First-principles data

Calculations on Cu diffusion along the Σ5 (310)[001] symmetric tilt grain boundary in fcc Ir with RPBE (remark: the same calculation in r2SCAN missed its lab check) yield a migration energy of the substitutional copper–iridium vacancy complex along [001] of 1.32 eV, a migration energy of the substitutional copper–iridium vacancy complex along [13̄0] of 1.32 eV, a Cu interstitial(cy) migration barrier along [001] of 1.57 eV and a Cu interstitial(cy) migration barrier along [13̄0] of 1.46 eV.